Simulation summary

Formula & Symmetry & Method & Result & lab value \\
\hline
Ti$_{2}$Os$_{3}$RuSi$_{2}$ & #224 & r2SCAN meta-GGA & density 12.67 g/cm³; mean distance to the nearest neighbour 2.598 Å; lattice constant a 5.999 Å; mean distance from Ru to its 8 nearest neighbours 2.598 Å; mean distance from Os to its 8 nearest neighbours 2.598 Å & - \\
LiCuAlGaSe4 & I-4 & DFT (PBEsol) & density 4.587 g/cm³; mean distance to the nearest neighbour 2.406 Å; lattice constant a 5.510 Å; lattice constant c 11.52 Å; mean distance from Al to its 4 nearest neighbours 2.414 Å; mean distance from Ga to its 4 nearest neighbours 2.435 Å & - \\
ZrAuNi$_{4}$ & #216 & r2SCAN meta-GGA & density 11.15 g/cm³; mean distance to the nearest neighbour 2.529 Å; lattice constant a 6.779 Å; mean distance from Ni to its 6 nearest neighbours 2.397 Å & - \\
Li$_{8}$Ba$_{2}$BiSb$_{3}$ & #6 & DFT (PBEsol) & density 4.420 g/cm³; mean distance to the nearest neighbour 2.890 Å; lattice constant a 8.229 Å; lattice constant b 4.753 Å; lattice constant c 9.111 Å; β of the conventional cell 107.5 ° & - \\
Y$_{4}$CBiSb & #63 & r2SCAN meta-GGA & density 6.318 g/cm³; mean distance to the nearest neighbour 2.647 Å; lattice constant a 6.810 Å; lattice constant b 15.83 Å; lattice constant c 6.810 Å; mean distance from Sb to its 9 nearest neighbours 3.331 Å & - \\
Co$_{2}$RhNiAgAl$_{5}$ & #38 & r2SCAN meta-GGA & density 6.838 g/cm³; mean distance to the nearest neighbour 2.468 Å; lattice constant a 2.901 Å; lattice constant b 4.174 Å; lattice constant c 20.95 Å; mean distance from Ni to its 8 nearest neighbours 2.521 Å & - \\
K$_{2}$SBrCl$_{5}$ & #107 & HSE06 hybrid DFT & density 2.463 g/cm³; mean distance to the nearest neighbour 2.590 Å; lattice constant a 7.044 Å; lattice constant c 9.985 Å; mean distance from Cl to its nearest neighbour 2.302 Å; mean distance from Br to its nearest neighbour 2.460 Å & - \\
Al4B4P2Sb5As & P1 & r2SCAN meta-GGA & density 4.500 g/cm³; mean distance to the nearest neighbour 2.259 Å; lattice constant a 7.231 Å; lattice constant b 7.623 Å; lattice constant c 7.715 Å; mean distance from As to its 4 nearest neighbours 2.307 Å & - \\
Co$_{11}$PbSi$_{4}$ & #221 & DFT (PBEsol) & density 8.980 g/cm³; mean distance to the nearest neighbour 2.387 Å; lattice constant a 5.635 Å; mean distance from Si to its 8 nearest neighbours 2.442 Å; mean distance from Pb to its 8 nearest neighbours 2.548 Å & - \\
tantalum disilicide & #139 & r2SCAN meta-GGA & density 9.047 g/cm³; mean distance to the nearest neighbour 2.674 Å; mean distance from Si to its 10 nearest neighbours 2.686 Å & TaSi2 (C40, P6222): density = 9.1 g/cm³ \\
HfNi5 & F-43m & r2SCAN meta-GGA & density 10.81 g/cm³; mean distance to the nearest neighbour 2.458 Å; lattice constant a 6.619 Å; mean distance from Ni to its 6 nearest neighbours 2.420 Å & a = 6.69 Å (fcc) \\
ZnCdSnGeAs$_{4}$ & #1 & r2SCAN meta-GGA & density 5.483 g/cm³; mean distance to the nearest neighbour 2.493 Å; lattice constant a 7.157 Å; lattice constant b 7.163 Å; lattice constant c 13.19 Å; mean distance from Ge to its 4 nearest neighbours 2.453 Å & - \\